Q: What does HSE06 hybrid DFT give for Y on Ge's site in alpha-quartz GeO2 [P3121] (charge +1, spin 1, about C1 symmetry, nucleus: Ge with 4 O at 1.72 to 1.81 Å, 4.04 Å from the atom with the most spin) (remark: a lower, rearranged state exists; the ground state is unsure)?
A: The ⁷³Ge quadrupolar coupling constant is -30.5 MHz, the ηQ is 0.35, the site spin magnetisation (Voronoi-cell integration) is -0.008 electrons, the integrated s spin density inside the atomic PAW sphere is -0.006 electrons, the site-projected net spin of p character (PAW sphere) is -0.014 electrons and the d-projected spin magnetization within the atom's PAW sphere is 0.004 electrons.

Task: estimate the PBEsol on HSE06 geometries result for Ge on Y's site next to Zr on Y's site in cubic Y2O3 [Ia-3] (charge +1, spin 1/2, on the Y site with 6 O at a mean 2.28 Å and the Y site with 6 O at a mean 2.28 Å, about C1 symmetry, nucleus: Ge with 3 O at 1.84 to 1.90 Å, part of the defect and with the most spin) (remark: this charge is never the stable one).
Answer: ⁷³Ge quadrupolar coupling constant -15.1 MHz and site spin magnetisation (Voronoi-cell integration) 0.427 electrons